DFT results

crystal, case, method, remark, core-level Ge 2p binding-energy shift (relative to the same atom without the defect) [eV]
commensurately grown Si0.5Ge0.5 on the (001) surface of silicon, Ge atom (bonded to 3 Si at 2.42 to 2.49 Å; 2.0 Å from the defect's centre; 0.8 Å into the Si0.5Ge0.5 from the interface) at a Si vacancy (charge -1; spin moment 1 μB; 2.1 Å into the Si0.5Ge0.5 from the interface) in a stack, HSE06 ΔSCF, atoms' shifts narrowly missed their lab check; one small model of the interface; the mean of any spin-split line, -0.91